TiNb2Ga in P42/mmc, in the unit cell of TiNb2Sn by r2SCAN+D3(BJ)-ATM+SOC → DOS near E_F (about ±0.2 eV) 1.363 states/eV per atom
MgY2Al7 in P-4m2 by PBEsol (remark: doubtful) → DOS near E_F (about ±0.2 eV) 0.408 states/eV per atom
Zn4OTe3 in P-43m by AM05 (remark: doubtful) → DOS near E_F (about ±0.2 eV) 0.267 states/eV per atom
ZrPdAg2 in I4/mmm by LDA → DOS near E_F (about ±0.2 eV) 0.749 states/eV per atom, mean carrier speed at the Fermi energy 2.951 10⁵ m/s
CdAu5Al in P4/mmm by r²SCAN → DOS near E_F (about ±0.2 eV) 0.275 states/eV per atom
BaAlSn in P-6m2 by r²SCAN → DOS near E_F (about ±0.2 eV) 0.460 states/eV per atom, mean carrier speed at the Fermi energy 5.249 10⁵ m/s
Sc2HfC2 in Immm by HSE06 → DOS near E_F (about ±0.2 eV) 0.188 states/eV per atom, Voigt–Reuss–Hill shear modulus 112.2 GPa, Hill Young's modulus E_H 266.9 GPa, polycrystalline Poisson's ratio ν (Hill average) 0.189, polycrystalline P-wave velocity 6.792 km/s, S-wave velocity of the polycrystalline material 4.205 km/s
IrRh7 in Fm-3m by optB86b-vdW → DOS near E_F (about ±0.2 eV) 1.336 states/eV per atom
ZnSnAsSb in R3m by PBEsol+D3(BJ) → DOS near E_F (about ±0.2 eV) 0.050 states/eV per atom
TiHf3Mo2C3 in P3m1 by PBEsol → DOS near E_F (about ±0.2 eV) 0.960 states/eV per atom
RhCu2 in I4/mmm by r²SCAN → DOS near E_F (about ±0.2 eV) 1.031 states/eV per atom, mean carrier speed at the Fermi energy 3.269 10⁵ m/s, Drude ħω_p (rms average over x, y and z) 5.940 eV, free-carrier plasma energy in the ab plane 6.577 eV, c-axis Drude plasma frequency 4.396 eV, direction-averaged resistivity scaling figure of merit (ρ_0λ) 7.221 10⁻¹⁶ Ω m²
ordered InP0.2As0.2Sb0.6 in R3m by r2SCAN+D4 → DOS near E_F (about ±0.2 eV) 0.038 states/eV per atom
AgLa in Pm-3m by WC → DOS near E_F (about ±0.2 eV) 1.077 states/eV per atom, mean carrier speed at the Fermi energy 4.611 10⁵ m/s
Nb2MoCo in P4/mmm, uniaxially strained by +3.6% along [001] by r2SCAN+rVV10 → DOS near E_F (about ±0.2 eV) 0.647 states/eV per atom, mean carrier speed at the Fermi energy 3.835 10⁵ m/s, spin polarization near the Fermi level 47.63 %, largest local spin magnetic moment μ_spin 1.634 Bohr magnetons
TiPtAu2 in Cmcm by HSE06 → DOS near E_F (about ±0.2 eV) 0.432 states/eV per atom
Nb2TaIr in P42/mmc by PBEsol → DOS near E_F (about ±0.2 eV) 0.615 states/eV per atom, Voigt–Reuss–Hill shear modulus 116.0 GPa, Hill Young's modulus E_H 300.9 GPa, elastic constant C11 470.3 GPa, elastic constant C12 137.8 GPa, elastic constant C13 131.3 GPa